Ca3InP3 [Pnma, orthorhombic], (101) surface, Ca termination above Ca, P and P, from the bulk band edges by r2SCAN => ionization potential 2.83 eV
V2C [P-3m1], dilute Cu solute by r2SCAN (remark: it replaces V) => heat of solution at saturation 2.37 eV, change of volume -0.1 Å³ per solute atom
C17H16N2 [P-1, triclinic], carbon monovacancy, Wyckoff 2i, x = 0.15, y = 0.85, z = 0.67, at equilibrium with the decomposition phases by r2SCAN+rVV10 with HSE06 band edges => formation energy with Fermi level at valence band top (charge 0) 0.72 eV, formation energy with Fermi level at valence band top (charge -1) 3.97 eV
Al3CoC3 [R-3m, rhombohedral], random solid solution by r2SCAN => volume 11.1 Å³ per atom